{"compound": "monoclinic germanium dioxide (001)", "system": "7.0 Å film", "method": "HISS", "calculated VBM–CBM gap [eV]": 5.16, "measured": "bulk GeO2 (amorphous): optical gap 5.6 eV (absorption edge, fused glass)"}